* Tb3GaO6 in Cmc21: an optimally tuned hybrid (remark: 4f levels left out) calculated VBM–CBM gap 6.2 eV
* RbSn3As3 in Pnma: r2SCAN+rVV10 density 5.28 g/cc, energy relative to competing phases -46 meV atom⁻¹, atomization energy per atom 3.25 eV atom⁻¹
* Ti3SnO8 in No. 3: r²SCAN low-frequency dielectric constant 44
* Y4Zr3O12 in No. 2: the Bethe-Salpeter equation for an X-ray absorption spectrum (on r2SCAN's bands) (remark: at one of O's 6 sites) BSE-calculated cross-section σ at the first peak of the oxygen K-edge NEXAFS spectrum 2.05 Mb
* NaLiTe in No. 62, (013) face: r2SCAN+rVV10 γ_surf 0.5 J/m²
* CaBi4O9 in No. 13: Boltzmann equation in r2SCAN fraction of the phonon thermal conductivity carried by interband tunneling at 300 K (r2SCAN BTE) 29.33 %, highest-to-lowest directional ratio of lattice thermal conductivity κl at 300 K obtained by solving the BTE with r2SCAN force constants 1.34, smallest eigenvalue of the κL tensor at 300 K (r2SCAN-BTE) 1.37 W/m-K, r2SCAN Boltzmann-equation mean phonon linewidth relative to frequency at 300 K 4.31 %, lattice thermal conductivity (κxx + κyy + κzz)/3 at 300 K (r2SCAN, BTE) 1.54 W/m-K
* CaScO(BO3) in Pnma: DD-r2SCANH calculated VBM–CBM gap 7.8 eV
* SrCu3Si2 in No. 12: r²SCAN shear elastic modulus 43 GPa, Young's modulus of elasticity 112 GPa
* CsCrN2 in Fd-3m: r²SCAN E_f -0.6 eV atom⁻¹
* Cd4Ga2O7 in No. 194: r²SCAN E_f -1.4 eV atom⁻¹
* LiRa3Ti5Ta3O21 in No. 36: TASK calculated direct–fundamental bandgap difference (TASK) 0.00 eV
* MgIn2GeN4 in I-42m: strained cells' levels (r2SCAN, without spin-orbit coupling) deformation potential constant for holes 1.6 eV
* CaLaCoNbO6 in No. 7: r2SCAN+U bulk modulus B 158 GPa
* Mg5In3 in No. 65: optB86b-vdW atomic volume 23 Å3/atom
* Tb3AlS6 in No. 36: r2SCAN+rVV10 bulk modulus B 74 GPa
* Y3Pd5 in No. 63: r²SCAN resistivity ρ at 300 K 22 μΩ cm
* Sc4TaRu5 in No. 123, (105) face: r²SCAN γ_surf 2.2 J/m²
* CIF3 in No. 64: HSE06+D3 E_f -1.3 eV atom⁻¹
* La5Si3N9 in Cmce: r²SCAN atomic volume 14 Å3/atom
* KMgP in No. 129: a model fitted to full electron-phonon transport (PBEsol, on bands fitted to HSE06's) n-type PF_max (averaged over directions, model fitted to full electron-phonon matrix elements) 3.1 μW/(cm K²)
* Pb2Sb2Te4S in No. 164, temperature: 600, bands: hse06, doping: 19: Boltzmann transport at a constant relaxation time (r2SCAN's bands fitted to HSE06's, without spin-orbit coupling) thermopower at n = 10¹⁹ cm⁻³ and T = 600 K within the constant scattering time approximation -331 uV/K, electron conductivity effective mass at 600 K and a carrier concentration of 10¹⁹ cm⁻³ 0.22 mₑ, Fermi surface complexity factor at an electron concentration of 10¹⁹ cm⁻³ and 600 K 5.1, power factor S²σ at optimal electron doping at 600 K for a relaxation time of 10 fs 47.3 μW/(cm K²), n-type PF_max (best axis, 600 K, τ = 10 fs) 49.6 μW/(cm K²), n-type power factor anisotropy at 600 K (best-axis peak over worst-axis value at the same doping) 1.2
* Sc8C3OS4 in No. 166: r²SCAN reflectance difference between polarizations at 633 nm 3 points, imaginary part of the interband dielectric function averaged over 800–2500 nm 1.3, mean absorption cross section per unit volume of a small sphere in water at wavelengths from 700 to 1350 nm 13.8 μm² per μm³, mean absorption cross section per unit volume of a small sphere in water at wavelengths from 400 to 700 nm 10.8 μm² per μm³
* NaAuP in No. 64: r2SCAN+rVV10 density 6.53 g/cc, energy relative to competing phases 32 meV atom⁻¹, atomization energy per atom 3.22 eV atom⁻¹
* Ag6Si2O7 in No. 13: r²SCAN density 6.72 g/cc, energy relative to competing phases 19 meV atom⁻¹, atomization energy per atom 4.37 eV atom⁻¹ [measured: density 6.58 g/cm³ (monoclinic, single crystal)]